tetragonal TlHI2 [I4/mcm] / GGA-PBEsol / elastic stiffness coefficient c33: 16.15 GPa / elastic stiffness coefficient c44: 5.94 GPa / highest Γ-point phonon frequency of the simulation cell: 850.0 cm^-1 / VRH Poisson's ratio: 0.315 / longitudinal sound velocity vl (polycrystalline): 2.044 km/s / vt (polycrystal): 1.063 km/s
monoclinic ZnBe2MgSe2S2 [P2] / r²SCAN+D3(BJ)-ATM / me*: 0.40 m0
rhombohedral CuK5SbAs [R3m] / HSE / cell volume per atom: 33.9 Å3/atom
YZrCu2In2 [P-6m2] / HSE / elastic stiffness coefficient c33: 100.9 GPa / elastic stiffness coefficient c44: 49.43 GPa / VRH Poisson's ratio: 0.292 / longitudinal sound velocity vl (polycrystalline): 4.389 km/s / vt (polycrystal): 2.379 km/s / Debye temperature ΘD from the average sound velocity: 288.4 K
tetragonal InLaAg2Si [I4mm] / GGA-PBEsol / electron-phonon resistivity at 300 K: 17.8 uOhm cm
orthorhombic ThTeF2 [Pmmn], -2.4% uniaxial strain along [001] / Hartree-Fock / lowest zone-centre optic mode frequency (negative when imaginary): 63.29 cm^-1
MoAlB4 [P6/mmm] / r²SCAN / elastic stiffness coefficient c33: 455.2 GPa / elastic stiffness coefficient c44: 78.70 GPa / VRH Poisson's ratio: 0.248 / longitudinal sound velocity vl (polycrystalline): 9.079 km/s / vt (polycrystal): 5.255 km/s / Debye temperature ΘD from the average sound velocity: 848.1 K
ScPt2Zn3 [P6/mmm] / TM / electronic density of states near the Fermi level (within about 0.2 eV): 0.564 states/eV per atom
RbKAuAs [Amm2] / GGA-PBEsol / directional harmonic mean hole mass ⟨1/mh*⟩⁻¹: 1.356 m0 / shear modulus (VRH average): 9.10 GPa / VRH Young's modulus: 23.88 GPa / relative total energy (P21/m phase taken as zero): 3.58 meV/atom / VRH Poisson's ratio: 0.312
tetragonal Al2Mg6La [P4/mmm] / PET-OMat-S (machine-learned potential) / shear modulus (VRH average): 25.15 GPa / VRH Young's modulus: 63.15 GPa / elastic stiffness coefficient c11: 70.37 GPa / elastic stiffness coefficient c12: 27.86 GPa / elastic stiffness coefficient c13: 33.26 GPa / elastic stiffness coefficient c33: 58.62 GPa
tetragonal Nb2MoCN2 [I4/mmm] / MACE-MPA-0 (machine-learned potential) / cell volume per atom: 11.2 Å3/atom
tetragonal ZnAgAu2 [P4/mmm] / MACE-MPA-0 (machine-learned potential) (remark: without LO-TO splitting) / top zone-centre optical mode: 152 cm^-1
monoclinic Zr3S4Se2 [Cm] / r²SCAN+rVV10 / unit-cell parameter a: 13.60 Å / unit-cell parameter b: 3.712 Å / unit-cell parameter c: 8.785 Å / ρ_calc: 4.337 g/cm³ / average nearest-neighbor distance: 2.586 Å / angle β between the conventional lattice vectors a and c: 104.8 deg
hexagonal BiTeF [P63mc] / SCAN+rVV10 / cell volume per atom: 26.6 Å3/atom
rhombohedral zinc zirconate [R-3] / r²SCAN / ρ_calc: 5.829 g/cm³ / average nearest-neighbor distance: 2.039 Å / unit-cell parameter a: 5.364 Å / unit-cell parameter c: 14.03 Å / average of the 6 shortest interatomic distances from the Zr site: 2.113 Å
tetragonal AlGa2P3 [I-4m2], +0.75% biaxial strain in the (001) plane / WC / cell volume per atom: 20.7 Å3/atom
hexagonal In3Ru2Sc3 [P-62m] / r²SCAN / electron-phonon resistivity at 300 K: 45.0 uOhm cm
cubic AgPdSc2 [Fm-3m] / vdW-DF2 / electronic density of states near the Fermi level (within about 0.2 eV): 0.920 states/eV per atom / average electron speed at the Fermi level: 4.042 10⁵ m/s
HfPt2 [I4/mmm] / HSE / cell volume per atom: 17.2 Å3/atom
tetragonal Zn2AuCaSi [I4mm] / GAM (remark: without LO-TO splitting) / top zone-centre optical mode: 335 cm^-1
trigonal Zn5MgS3Se3 [P3m1], on the lattice of CdZn5S3Se3 / HSE / computed band gap: 2.53 eV
rhombohedral ordered Cd0.4Hg0.6Se [R3m] / GGA-PBEsol (remark: without LO-TO splitting) / top zone-centre optical mode: 187 cm^-1
orthorhombic CoIrRuNb [Pmmm], at 4.5 GPa / PET-OMat-S (machine-learned potential) / lowest zone-centre optic mode frequency (negative when imaginary): 139.2 cm^-1
monoclinic AuCu2Na3C6 [C2/m] / HSE / highest Γ-point phonon frequency of the simulation cell: 2055 cm^-1
tetragonal GaCs4I5 [I4] / HSE / computed minimum direct energy gap: 4.208 eV
Lu3NbN4 [Cmmm] / PBEsol+DMFT / largest lasting magnetic moment of any d shell in the paramagnetic regime: 0.127 Bohr magnetons / largest equal-time local magnetic moment of any d shell: 1.594 Bohr magnetons / mass enhancement factor: 1.095
orthorhombic arsenic trisulfide [Pnma] / HSE06+D3(BJ) / E_form: -0.21 eV per atom; vs experiment: As2S3 (phase not stated): formation enthalpy = -20 kcal/mol (298 K)
tetragonal Ta4N3 [I4/mmm], +2.4% uniaxial strain along [001] / r²SCAN (remark: without LO-TO splitting) / top zone-centre optical mode: 559 cm^-1
orthorhombic Bi2MgSr2 [Cmc21] / PET-OMat-S (machine-learned potential) / shear modulus (VRH average): 15.01 GPa / VRH Young's modulus: 37.76 GPa / VRH Poisson's ratio: 0.258 / longitudinal sound velocity vl (polycrystalline): 2.866 km/s / vt (polycrystal): 1.636 km/s / Debye temperature ΘD from the average sound velocity: 163.1 K
cubic TiW3 [Pm-3n] / LDA / E_form: 0.07 eV per atom
C15 Cr2Zr / HSE (remark: without LO-TO splitting) / top zone-centre optical mode: 323 cm^-1
Sc4AlN5 [Immm] / PET-OMAD-S (machine-learned potential) / bulk modulus B0: 210 GPa